Calculated properties

Compound  System  Method  Remark  Result
otherwise hydrogen-covered silicon (110) surface  reaction C2H4(g) → C2H4* (addition to dangling bonds; one C atom bonds to each site) at two top atoms that face each other across a trough (bare Si and bare Si), cell cross-section 1.25 nm² parallel to the surface  r2SCAN+rVV10  the saddle may be that of another motion  zero-point correction to the activation barrier (from the adsorbed state) -0.01 eV; zero-point correction to the transition-state energy (relative to the separated reactants) -0.01 eV
otherwise clean GaSb(110)  reaction PHC(CH3)3* → PH* + H* + CH2C(CH3)2(g) (β-hydride elimination; the group's β H atom goes to a surface Sb atom that is three or more bonds from its site) at two bonded surface atoms (Ga-PHC(CH3)3 and Sb-H), 1.58 nm² cell  r2SCAN+rVV10  -  zero-point correction to the activation barrier (from the start of the path) -0.25 eV; zero-point correction to the reaction energy (to the separated products) -0.24 eV
α-cristobalite SiO2(101) surface with 4.9 single silanol groups/nm²  reaction Y-O-H* + InMe3 → Y-O-InMe2* + CH4 (next cycle's ligand exchange; following O-H* + YCp3 → O-Y(C5H5)2* + CpH and then O-Y(C5H5)2* + H2O → O-Y(C5H5)(OH)* + CpH and then O-Y(C5H5)(OH)* + H2O → O-Y(OH)2* + CpH; the grafted Y is bonded to three O and one OH of the surface), calculated in a cell of 1.63 square nanometers  r2SCAN+rVV10  a surface group had already gained or lost an atom, unlike in the equation; the reference surface relaxed to a lower form; the starting fragment isn't quite the equation's  zero-point correction to the activation barrier (from the adsorbed state) -0.10 eV; zero-point correction to the transition-state energy (relative to the separated reactants) -0.04 eV; zero-point correction to the adsorption energy before reaction 0.07 eV; zero-point correction to the reaction energy (from the separated reactants to the separated products) 0.06 eV
hydroxylated α-Al2O3(0001) with 15.3 bridging OH/nm²  reaction O-H* + FeCp2 → O-Fe(C5H5)* + CpH (first ligand exchange), cell cross-section 1.37 nm² parallel to the surface  r2SCAN+rVV10  its electronic state is in doubt  zero-point correction to the activation barrier (from the adsorbed state) -0.23 eV; zero-point correction to the transition-state energy (relative to the separated reactants) -0.21 eV
β-Si3N4(10-10) surface with 4.5 NH2 groups and 4.5 NH groups per nm²  etch step (*N)2SiF2 + HF(g) + H2O(g) → (*N)SiF3 + *NH + H2O(g) (HF breaking the Si-N back bond, with H2O as the proton's relay; once the site has reacted with 1 HF), computational cell spanning 1.32 nm² in the surface plane  r2SCAN+rVV10  -  zero-point correction to the activation barrier (from the adsorbed state) -0.02 eV; zero-point correction to the transition-state energy (relative to the separated reactants) 0.16 eV; zero-point correction to the co-adsorption energy of both molecules before reaction 0.18 eV; zero-point correction to the reaction energy (from the separated reactants to the separated products) 0.12 eV
otherwise clean GaP(110) surface  reaction Cl* + H* → HCl(g) (recombinative desorption) at two top atoms that face each other across a trough (Ga-Cl and P-H), calculated in a cell of 1.25 square nanometers  r2SCAN+rVV10  the saddle may be that of another motion  zero-point correction to the activation barrier -0.04 eV
bare (111)-oriented bixbyite In2O3 surface  etch step *OH + *OH → *O + H2O(g) (H2O forming from OH and a neighbouring OH; once the site has reacted with 2 HCl), computational cell spanning 1.78 nm² in the surface plane  r2SCAN+rVV10  the initial surface may have a lower form  zero-point correction to the activation barrier -0.08 eV; zero-point correction to the reaction energy (to the separated products) -0.09 eV
GaF3(01-12) + 1 GaF3 unit  ligand transfer F* + Hhfac → hfac* + HF, which hands hfac to the added Ga atom (originally bonded to 6 F), simulation cell with a 2.01 nm² cross-section parallel to the surface  r2SCAN+rVV10  -  zero-point correction to the activation barrier (from the adsorbed state) -0.07 eV; zero-point correction to the transition-state energy (relative to the separated reactants) -0.06 eV; zero-point correction to the adsorption energy before reaction 0.01 eV
ZnF2(110)  ligand transfer F* + BBr3 → Br* + BFBr2, which hands Br to a top Zn atom (originally bonded to 5 F), 1.65 nm² cell  r2SCAN+rVV10  -  zero-point correction to the activation barrier (from the adsorbed state) -0.02 eV; zero-point correction to the transition-state energy (relative to the separated reactants) 0.02 eV; zero-point correction to the adsorption energy before reaction 0.04 eV
Si0.5Ge0.5(100) with coadsorbed OH (on every dimer Si) and H (on every dimer Ge) in an alternating-side pattern along the row  etch step (*Ge)2(*GeH)Si(OH) + H2O(g) → (*Ge)(*GeH)Si(OH)2 + *GeH (H2O breaking the Si-Ge back bond), cleavage of the 2.39 Å bond of the Si initially coordinated by O at 1.66 Å and Ge at 2.38, 2.39 and 2.46 Å, cell area 1.22 nm²  r2SCAN+rVV10  one random arrangement of the alloy  zero-point correction to the activation barrier (from the adsorbed state) -0.02 eV; zero-point correction to the transition-state energy (relative to the separated reactants) 0.07 eV; zero-point correction to the adsorption energy before reaction 0.09 eV; zero-point correction to the reaction energy (from the separated reactants to the product) 0.03 eV
fluorinated beta-phase Ga2O3(010) carrying 2.9 on-top F and 8.7 bridging F per nm²  etch step HCl(g) → Cl (on 1 Ga) + H (on 1 O) (HCl splitting its H-Cl bond, starting over Ga and O), computational cell spanning 1.37 nm² in the surface plane  r2SCAN+rVV10  the surface is metastable, as it has a lower form  zero-point correction to the activation barrier (from the adsorbed state) -0.06 eV; zero-point correction to the transition-state energy (relative to the separated reactants) 0.00 eV; zero-point correction to the adsorption energy before reaction 0.06 eV; zero-point correction to the reaction energy (from the separated reactants to the product) 0.15 eV
clean AlN(10-10)  reaction Ti(NMe2)4 → Ti(NMe2)3* + NMe2* (dissociative adsorption), cell cross-section 0.93 nm² parallel to the surface  r2SCAN+rVV10  crowded by its periodic images  zero-point correction to the activation barrier (from the adsorbed state) -0.02 eV; zero-point correction to the transition-state energy (relative to the separated reactants) 0.00 eV
h-BN (monolayer)  reaction NH3 → NH2* + H* (dissociative adsorption), calculated in a cell of 1.35 square nanometers  r2SCAN+rVV10  -  zero-point correction to the activation barrier (from the adsorbed state) -0.03 eV; zero-point correction to the transition-state energy (relative to the separated reactants) -0.02 eV; zero-point correction to the adsorption energy before reaction 0.01 eV; zero-point correction to the reaction energy (from the separated reactants to the product) 0.07 eV
otherwise clean InAs(110)  reaction CH3* → CH2* + H* (decomposition of an adsorbed fragment; the group's H moves to a surface As atom that is bonded to its site, and its C atom bonds to a surface In atom that is two bonds from its site) at two bonded surface atoms (In-CH3 and As-H), 1.57 nm² cell  r2SCAN+rVV10  -  zero-point correction to the activation barrier -0.19 eV; zero-point correction to the reaction energy -0.10 eV
GaAs(110) passivated with OH on Ga and H on As, one on each top-layer atom  reaction O-H* + TiCl4 → O-TiCl3* + HCl (first ligand exchange), cell cross-section 1.35 nm² parallel to the surface  r2SCAN+rVV10  -  zero-point correction to the activation barrier (from the adsorbed state) -0.16 eV; zero-point correction to the transition-state energy (relative to the separated reactants) -0.12 eV; zero-point correction to the adsorption energy before reaction 0.04 eV; zero-point correction to the reaction energy (from the separated reactants to the separated products) -0.10 eV
otherwise clean InP(111)A with the 2×2 reconstruction  reaction C2H5* → H* + C2H4(g) (β-hydride elimination; the group's β H atom goes to a surface P atom that is bonded to its site) at two bonded surface atoms (In-C2H5 and bare P), cell cross-section 1.80 nm² parallel to the surface  r2SCAN+rVV10  -  zero-point correction to the activation barrier -0.18 eV; zero-point correction to the reaction energy (to the separated products) -0.14 eV
slab of Ge(111) whose top-layer atoms are each capped with one H  etch step (*Ge)Ge(OH)3 + H2O(g) + NH3(g) → *GeH + Ge(OH)4(g) + NH3(g) (H2O breaking the last Ge-Ge back bond, with NH3 as the proton's relay; once the site has reacted with 2 H2O), computational cell spanning 1.25 nm² in the surface plane  r2SCAN+rVV10  -  zero-point correction to the activation barrier (from the adsorbed state) 0.05 eV; zero-point correction to the transition-state energy (relative to the separated reactants) 0.23 eV; zero-point correction to the co-adsorption energy of both molecules before reaction 0.18 eV
otherwise clean AlSb(110) surface  reaction H* + H* → H2(g) (recombinative desorption) at two top atoms that face each other across a trough (Al-H and Sb-H), cell cross-section 1.61 nm² parallel to the surface  r2SCAN+rVV10  -  zero-point correction to the activation barrier -0.08 eV; zero-point correction to the reaction energy (to the separated products) -0.08 eV